Q: What does LDA give for ordered In₄.₅Ga₀.₅Pb [Pmmm] (remark: doubtful: it includes the strain energy of another functional's geometry)?
A: The formation energy is 0.01 eV/atom.